Simulation summary

## Ta$_2$VCu (P4$_2$/mmc)
HSE results
computed energy band gap: 0.00 eV

## La$_3$As$_2$S (Immm)
GGA-PBEsol results
computed energy band gap: 0.00 eV